DFT results

## high quartz (silica), biaxially strained by -1.2% in the (10-10) plane
r2SCAN results
remark: doubtful
hole effective mass mh* harmonically averaged over directions: 2.451 m_0

## BaSrTi2O6 (I4mm)
PBEsol results
remark: doubtful
hole effective mass mh* harmonically averaged over directions: 1.186 m_0

## BYNO (Fm-3m), biaxially strained by +1.5% in the (001) plane
PBE results
remark: doubtful
hole effective mass mh* harmonically averaged over directions: 1.438 m_0

## KS2Y (R-3m)
RPBE results
hole effective mass mh* harmonically averaged over directions: 0.622 m_0

## Al2AsSb (Cm)
PBEsol results
hole effective mass mh* harmonically averaged over directions: 0.204 m_0

## cubic perovskite cesium zinc trifluoride
PBEsol results
remark: doubtful
hole effective mass mh* harmonically averaged over directions: 1.188 m_0

## SiGeO4 (P-421m)
PBE results
hole effective mass mh* harmonically averaged over directions: 1.333 m_0

## α-sodium hydroxide (Cmcm), [100] axis strained by -1.5%, remaining dimensions unchanged
revPBE+D3(BJ) results
remark: doubtful
hole effective mass mh* harmonically averaged over directions: 2.356 m_0

## Al2BaHfO6 (P4/mmm)
PBEsol results
hole effective mass mh* harmonically averaged over directions: 1.988 m_0

## Hf2ZrS2Se4, sheet
LDA results
hole effective mass mh* harmonically averaged over directions: 0.190 m_0

## lanthanum lutetium oxide (C2/m)
PBE results
remark: doubtful
hole effective mass mh* harmonically averaged over directions: 2.286 m_0

## ordered W0.5Mo0.5Se2, two-dimensional crystal, under an in-plane biaxial strain of +2%
PW91 results
hole effective mass mh* harmonically averaged over directions: 0.511 m_0

## AlCu3In2O6 (C2/m), [100] axis strained by +2%, remaining dimensions unchanged
PBEsol results
remark: doubtful
hole effective mass mh* harmonically averaged over directions: 3.159 m_0

## strontium zirconate (Pm-3m), using the SrTiO3 cell parameters
WC results
hole effective mass mh* harmonically averaged over directions: 0.558 m_0

## CuNaS (P4/nmm), +3% (001) biaxial strain, out-of-plane dimension fixed
LDA results
remark: doubtful: the gap is so narrow that the bands may be inverted
hole effective mass mh* harmonically averaged over directions: 0.224 m_0

## GeSiO3 (Amm2)
PBEsol results
remark: doubtful
hole effective mass mh* harmonically averaged over directions: 0.811 m_0

## Al2Mg3O8Sn (Cm)
r2SCAN+D3(BJ) results
remark: doubtful
hole effective mass mh* harmonically averaged over directions: 3.091 m_0

## InGaAlSb3 (Cc)
PBEsol results
hole effective mass mh* harmonically averaged over directions: 0.060 m_0
total energy minus that of the Cm configuration in which 71% of pairs are unlike: -1.463 meV atom⁻¹

## ordered MoSe1.5Te0.5 (P3m1)
PBE+D3(BJ) results
hole effective mass mh* harmonically averaged over directions: 1.329 m_0

## ordered Mg0.5Zn0.5Se (P3m1)
r2SCAN results
hole effective mass mh* harmonically averaged over directions: 0.410 m_0
arithmetic mean of the Voigt and Reuss shear moduli: 21.48 GPa
Young's modulus E in the Hill approximation: 57.15 GPa
C11: 86.56 GPa
C12: 43.62 GPa

## GeN4Si2 (Pm)
GFN1-xTB (tight binding) results
hole effective mass mh* harmonically averaged over directions: 1.982 m_0

## ordered Sn0.25Si0.75C (P-43m)
r2SCAN results
hole effective mass mh* harmonically averaged over directions: 0.584 m_0
arithmetic mean of the Voigt and Reuss shear moduli: 159.7 GPa
Young's modulus E in the Hill approximation: 378.8 GPa
C11: 349.9 GPa
C12: 126.4 GPa

## Al3PAs2 (Cm)
PBEsol results
hole effective mass mh* harmonically averaged over directions: 0.268 m_0
ΔE vs. Imm2 order: 1.792 meV atom⁻¹

## Mg3O7Ti2 (Cmc21), biaxially strained by +2.4% in the (001) plane
PW91 results
hole effective mass mh* harmonically averaged over directions: 1.097 m_0

## Ag2BaS4Sn (I222)
r2SCAN results
hole effective mass mh* harmonically averaged over directions: 0.462 m_0

## calcium carbonate (Pnma), biaxially strained by +2% in the (010) plane
PBE results
hole effective mass mh* harmonically averaged over directions: 2.951 m_0
strain energy: 2.508 meV atom⁻¹
⟨σ∥⟩ (tension positive): 1.799 GPa

## zinc-blende GeC (F-43m), -1.5% biaxial strain in the (110) plane
LDA results
hole effective mass mh* harmonically averaged over directions: 0.359 m_0
strain energy: 9.027 meV atom⁻¹
⟨σ∥⟩ (tension positive): -7.678 GPa

## ordered Sn0.25Si0.75O2 (P2/m), ε_[001] = +0.75%, uniaxial
PBEsol results
hole effective mass mh* harmonically averaged over directions: 1.346 m_0
strain energy: 0.347 meV atom⁻¹
uniaxial stress σ (positive in tension): 1.897 GPa

## ordered InGa0.5Al0.5O3 (R3), using the Sc2GaAlO6 cell parameters
PBEsol results
hole effective mass mh* harmonically averaged over directions: 1.959 m_0

## Ca2H2ClBr (P4mm)
optB88-vdW results
hole effective mass mh* harmonically averaged over directions: 0.853 m_0
arithmetic mean of the Voigt and Reuss shear moduli: 24.84 GPa
Young's modulus E in the Hill approximation: 61.48 GPa
C11: 92.88 GPa
C12: 21.91 GPa

## α-Ga4GeO8
LDA results
hole effective mass mh* harmonically averaged over directions: 3.042 m_0

## pre-perovskite PbTiO3 (I4/m), -0.75% biaxial strain in the (110) plane
r2SCAN results
hole effective mass mh* harmonically averaged over directions: 1.218 m_0